DFT results

formula & system & method & remark & ΔH$_{sub}$(298 K) [kJ mol⁻¹] \\
\hline
solid C10H24Cl2GeN6 (SMILES CN(C)C(=[N][Ge]([Cl])([Cl])[N]=C(N(C)C)N(C)C)N(C)C) & molecular crystal, space group P21/c, 4 formula units per primitive cell & r²SCAN+rVV10//rev-vdW-DF2 & the same calculation in rev-vdW-DF2 missed its lab check on differences between like compounds & 138.4 \\
sublimation 1/2 Mn2(C4H14NSi2)4(s) → MnC8H28N2Si4(g) (C4H14NSi2 has SMILES C[SiH](C)[N-][SiH](C)C) & molecular crystal, space group P-1, 1 formula unit per primitive cell & PBE0-D4//rev-vdW-DF2 & the same calculation in rev-vdW-DF2 missed its lab check on differences between like compounds; the crystal's bond lengths may be wrong, to judge by measurements & 172.8 \\
sublimation Al2(NHtBu)2(NMe2)4(s) → Al2(NHtBu)2(NMe2)4(g) & molecular crystal, space group P21/c, 2 formula units per primitive cell & PBE0-D4//rev-vdW-DF2 & the same calculation in rev-vdW-DF2 missed its lab check on differences between like compounds & 104.5 \\